formula  symmetry  case  theory  remark  result
Sr₂Bi₂S₇  Imma, No. 74  at 2 GPa  DFT-r2SCAN  doubtful: the cell's symmetry or starting geometry may have kept it from a lower structure  maximum first-shell S–neighbour separation r_max 3.126 Å; volumetric strain -3.285 %
InGaS₃  Cmc2₁, No. 36  -1.2% biaxial strain in the (010) plane  r2SCAN+D3(BJ)  -  maximum first-shell S–neighbour separation r_max 2.656 Å; perpendicular strain ε⊥ along the (010) normal 1.000 %
molybdenum sesquisulfide (Mo₂S₃)  P2₁/m, No. 11  +1.5% uniaxial strain along [010]  DFT-r2SCAN  -  maximum first-shell S–neighbour separation r_max 2.688 Å
C₄H₁₂F₄O₂S₂Sn₂  P-1, No. 2  at 4.5 GPa  r2SCAN+D3(BJ)  -  maximum first-shell S–neighbour separation r_max 1.536 Å; volumetric strain -18.47 %
K₂MnS₂  Ibam, No. 72  +0.75% uniaxial strain along [100]  DFT-r2SCAN  -  maximum first-shell S–neighbour separation r_max 2.441 Å; mean ε_trans -0.252 %
Li₂HgGeS₂Se₂  Fmm2, No. 42  -  DFT-HSE06  -  maximum first-shell S–neighbour separation r_max 2.623 Å
TaNb₂MoS₈  Pmm2, No. 25  -  r2SCAN+D3(BJ)  -  maximum first-shell S–neighbour separation r_max 2.476 Å
cyclododecasulfur (sulfur)  -  -3% biaxial strain in the (001) plane  r2SCAN+D3(BJ)  -  maximum first-shell S–neighbour separation r_max 2.051 Å; perpendicular strain ε⊥ along the (001) normal 1.955 %
Zn4Cd6SeSTe8  P1  +1% biaxial strain in the (001) plane  DFT-r2SCAN  -  maximum first-shell S–neighbour separation r_max 2.609 Å; perpendicular strain ε⊥ along the (001) normal -1.092 %
CuHg₂InS₄  Cm, No. 8  -3.6% biaxial strain in the (100) plane  DFT-r2SCAN  -  maximum first-shell S–neighbour separation r_max 2.625 Å; perpendicular strain ε⊥ along the (100) normal 2.892 %
HoSCl  Pmmn, No. 59  at 8 GPa  rev-vdW-DF2  -  maximum first-shell S–neighbour separation r_max 2.668 Å; volumetric strain -15.88 %
Pt₃S₃TeSe₂  Cm, No. 8  +0.8% biaxial strain in the (001) plane  DFT-PBEsol  -  maximum first-shell S–neighbour separation r_max 2.449 Å; perpendicular strain ε⊥ along the (001) normal -0.076 %
Rb2SrSn2S4  C2/m  +1% biaxial strain in the (001) plane  DFT-HSE06  -  maximum first-shell S–neighbour separation r_max 3.296 Å; perpendicular strain ε⊥ along the (001) normal -0.506 %
Pd₃S  Cmcm, No. 63  -  DFT-r2SCAN  -  maximum first-shell S–neighbour separation r_max 2.395 Å
AgHgSI  Pmma, No. 51  +2.4% biaxial strain in the (001) plane  DFT-r2SCAN  -  maximum first-shell S–neighbour separation r_max 2.567 Å; perpendicular strain ε⊥ along the (001) normal -3.440 %
Ag₂Ta₂Se₅S  Cm, No. 8  -2% uniaxial strain along [010]  DFT-r2SCAN  -  maximum first-shell S–neighbour separation r_max 2.701 Å; mean ε_trans 0.430 %